At the DD-PBE0 on HSE06 geometries level, substitutional Pt in diamond-cubic Ge (at the measured lattice, charge +1, spin 1/2, about C3v symmetry, nucleus: Ge with 4 Ge at 2.45 to 2.46 Å, 6.21 Å from the atom with the most spin, mean of 3 alike) (remark: sensitive to the k-mesh; the isotropic part lacks core polarization) shows a ⁷³Ge Fermi contact hyperfine interaction of -10.9 MHz and a ⁷³Ge axial hyperfine parameter b (defined by A∥ = a + 2b) of -0.87 MHz.